Simulation summary

ordered Ta0.5Nb0.5Mo4 [Cmmm]
functional: rVV10
electronic DOS in a window of about ±0.4 eV centered on the Fermi energy: 0.528 states/eV per atom

BrI2La [P21/m]
functional: r2SCAN+D3(BJ)
calculated bandgap: 2.7 eV

Cd4SSe2Te [Pmm2]
functional: TASK
calculated bandgap: 1.8 eV

CuRu2Ta [I-4m2]
functional: DFT-LDA
atomic volume: 14 A^3/atom